First-principles data

clean TiN(100), reaction H2O → OH* + H* (dissociative adsorption), surface supercell of 1.16 nm² by RPBE//r²SCAN+rVV10 (remark: not checked against measurements) => E_rxn at the most stable site found (product vs. separated reactants) -0.43 eV
the reaction SiH3CH3* → CH3* + SiH3* on Si-terminated IrSi(011) (axes b < a < c) precovered with 5.1 F per nm², 1.57 nm² cell by optB88-vdW//rev-vdW-DF2 (remark: not checked against measurements; it may split as it lands) => surface reaction energy ΔE, each adsorbate in its own cell -0.50 eV
bare hexagonal La2O3(0001), etch step *La + *OH + HBr(g) → *La-Br + H2O(g) (HBr turning OH into H2O; once the site has reacted with 1 HBr), 1.20 nm² cell by RPBE//r²SCAN+rVV10 (remark: not checked against measurements) => reaction energy from separated reactants to separated products -0.57 eV
CH₂C(CH)N* → CH₂CCH* + N* on Al/Cu-terminated θ-CuAl₂(101) by optB88-vdW//rev-vdW-DF2 (remark: not checked against measurements; the surface itself rearranges) => surface reaction energy ΔE, each adsorbate in its own cell -0.17 eV
the reaction SiHCH3* → CH3* + SiH* on Si-terminated Mo5Si3(110) by r²SCAN+rVV10//rev-vdW-DF2 (remark: not checked against measurements) => surface reaction energy ΔE, each adsorbate in its own cell 0.27 eV
amorphous Si₂N₂O surface bearing 1.7 NH₂ groups, 3.4 OH groups and 3.4 NH groups per square nanometer, etch step (*N)(*O)2Si(NH2) + HCl(g) → (*O)2SiCl(NH2) + *NH (HCl breaking the Si-N back bond), site: Si, initial bonds: O 1.63 Å, O 1.64 Å, N 1.71 Å, N 1.72 Å, bond broken: 1.72 Å, cell area: 1.18 nm² by RPBE//r²SCAN+rVV10 (remark: not checked against measurements; its edge-sharing tetrahedra may be unusually reactive; one patch of a glass that a learned potential made; one site of one small amorphous model; the surface is metastable, as it has a lower form) => energy change on forming the product from the separated reactants 0.63 eV
conversion of Ta(CH₃O)₂(NH₂)* to Ta(CH₃OH)(CH₃O)(NH)* on N-terminated ε-TaN(101̄1) by optB88-vdW//rev-vdW-DF2 (remark: this method puts whole depositions too far uphill) => surface reaction energy ΔE, each adsorbate in its own cell 0.79 eV
the reaction RuH2(PF3)* → RuH2* + PF3* on Al/Ru-terminated RuAl(110) by optB88-vdW//rev-vdW-DF2 (remark: this method puts whole depositions too far uphill; a ligand is bound by another atom than usual) => surface reaction energy ΔE, each adsorbate in its own cell -0.05 eV
hydroxylated monoclinic HfO2(-111), with 2.3 terminal OH and 2.3 bridging OH per nm², reaction O-H* + O-AlMe(OiPr)* → (O)2Al(OiPr)* + CH4 (later ligand exchange; following O-H* + AlMe2(OiPr) → O-AlMe(OiPr)* + CH4; the grafted Al is bonded to one O and one OH of the surface), 1.31 nm² cell by ωB97M-V//r²SCAN+rVV10 (remark: not checked against measurements) => energy change of reaction, final state = separated products 1.01 eV, ΔE_rxn (adsorbed products, before desorption) 0.79 eV, desorption energy of the volatile product 0.23 eV
reaction Al(hfac)(CH3)2* → Al(CH3)2* + hfac* on Al/Cu-terminated η2-CuAl(001) (axes b < c < a), hfac: hexafluoroacetylacetonate by optB88-vdW//rev-vdW-DF2 (remark: this method puts whole depositions too far uphill) => surface reaction energy ΔE, each adsorbate in its own cell 0.83 eV
H₂* dissociation to 2 H* on Ru(101̄5) + 1.8 dmpd/nm², 1.69 nm² cell, dmpd: 2,4-dimethylpentadienyl by RPBE//rev-vdW-DF2 (remark: not checked against measurements; an adsorbed state may be short-lived; it may split as it lands) => surface reaction energy ΔE, each adsorbate in its own cell -0.85 eV
hydrogen-terminated germanium (111) with one Ge-H bond per top-layer atom, etch step (*Ge)GeCl3 + Cl2(g) → *GeCl + GeCl4(g) (Cl2 breaking the last Ge-Ge back bond; once the site has reacted with 2 HCl), in-plane cell area of 1.25 nm² by r²SCAN+rVV10 (remark: not checked against measurements; may include the relief of strain in an etched pit) => reaction energy from separated reactants to separated products -2.44 eV
a-Si₃N₄ with 4.3 NH₂/nm² and 4.3 NH/nm², etch step (*N)3Si(NH2) + HF(g) + H2O(g) → (*N)2SiF(NH2) + *NH + H2O(g) (HF breaking the Si-N back bond, with H2O as the proton's relay), initial d(Si-N) = 1.73, 1.73, 1.79, 1.79 Å at the reacting Si, 1.79 Å bond broken, cell area 1.16 nm² by RPBE//r²SCAN+rVV10 (remark: not checked against measurements; one patch of a glass that a learned potential made; one site of one small amorphous model; the product has a lower form; the surface is metastable, as it has a lower form) => net energy change from separated reactants to separated products at the best site located -1.66 eV
the reaction MoO(HCl)(NH2)Cl3* → MoO(NH2)Cl3* + HCl* on Mo/N-terminated β-Mo2N(001) by rev-vdW-DF2 (remark: this method puts whole depositions too far uphill) => surface reaction energy ΔE, each adsorbate in its own cell -2.07 eV
the reaction cyclo[C(CHCHO)CHCHCHCH]* → cyclo[C(CHCH)CHCHCHCH]* + O* on Rh(100) by RPBE//rev-vdW-DF2 (remark: not checked against measurements) => surface reaction energy ΔE, each adsorbate in its own cell 0.12 eV
reaction HfH(cyclo[CCHCHCHCH])* → Hf(cyclo[CCHCHCHCH])* + H* on Hf/N-terminated HfN(100) by r²SCAN+rVV10//rev-vdW-DF2 (remark: this method puts whole depositions too far uphill) => surface reaction energy ΔE, each adsorbate in its own cell 0.85 eV
reaction Si3H8* → SiH3SiH2* + SiH3* on Si-terminated CoSi2(111) precovered with 1.3 iPr-amd per nm², 1.49 nm² cell, iPr-amd: N,N'-diisopropylacetamidinate by RPBE//rev-vdW-DF2 (remark: not checked against measurements) => surface reaction energy ΔE, each adsorbate in its own cell 0.17 eV
hydroxylated wurtzite ZnO(10-10), with 3.0 terminal OH, 3.0 bridging OH and 3.0 H2O per nm², reaction O-H* + MoO2Cl2 → O-MoO2Cl* + HCl (first ligand exchange), 1.34 nm² cell by r²SCAN+rVV10 (remark: not checked against measurements) => net energy change from isolated reactants to isolated products at the most favorable site examined -0.68 eV
dissociation of adsorbed AlH₃Cl into AlH₃* and Cl* on Al-terminated NiAl(100) by RPBE//rev-vdW-DF2 (remark: this method puts whole depositions too far uphill) => surface reaction energy ΔE, each adsorbate in its own cell 0.05 eV
reaction HfCp2Cl2* + SiCl3* → HfCp2Cl* + SiCl4* on Si-terminated HfSi(210) (axes b < c < a) by RPBE//rev-vdW-DF2 (remark: this method puts whole depositions too far uphill) => surface reaction energy ΔE, each adsorbate in its own cell 2.22 eV
BH* → B* + H* on Ir(100) by RPBE//rev-vdW-DF2 (remark: not checked against measurements) => surface reaction energy ΔE, each adsorbate in its own cell -0.37 eV
GeO₂ (amorphous), reaction Ge-O + NH3 → Ge-NH2 + H-O of one molecule with one Ge-O bond, a single 1.76 Å bond, picked for its low product energy, between the attacked Ge (bound to 4 O) and the leaving O (bound to 2 Ge, bond angle 142°) by rev-vdW-DF2 on r²SCAN+rVV10 geometries (remark: the same calculation in r2SCAN+rVV10 missed its lab check on reaction energies; a learned potential made the glass) => ΔEr with respect to the isolated gas molecule and the empty glass host (exothermic if < 0) -0.78 eV
reaction Ti(CH3CH(CH3)O)4* + H* → Ti(CH3CH(CH3)O)3* + CH3CH(CH3)OH* on Si-terminated C54-TiSi2(111) by rev-vdW-DF2 (remark: this method puts whole depositions too far uphill) => surface reaction energy ΔE, each adsorbate in its own cell 0.78 eV
otherwise clean Si(001) 2×1 surface with one C atom in the nearest equivalent outermost-layer site not bonded to the site, reaction PH2* → PH* + H* (decomposition of an adsorbed fragment; the group's H moves to a surface Si atom that is two bonds from its site) at the two atoms of one dimer (Si-PH2 and Si-H), surface supercell of 2.36 nm² by rev-vdW-DF2//r²SCAN+rVV10 (remark: not checked against measurements; a bare dimer is flat rather than buckled in some state) => E_rxn to the product, at the best site located -0.44 eV